Calculated properties

Compound	System	Method	Remark	Initial-state O 1s core-level binding energy shift relative to the O average in the defect-free film [eV]	Change in the atom's initial-state O 1s binding energy on introducing the defect [eV]
amorphous InGaZnO4 quenched at 270 K/ps	O atom (bonded to 1 In and 3 Ga; 2.93 Å from the defect) at interstitial H (charge -1; as H on metal; nearest metals Ga at 1.5 Å, Zn at 2.5 Å, In at 2.6 Å, Zn at 2.9 Å and In at 3.3 Å)	DFT-r2SCAN	not checked against measurements; a learned potential made the glass; usually not the lowest form at this charge; without the cell's charged background, about 0.2 eV higher per unit of positive charge; with the core hole its sign may differ	0.00	0.01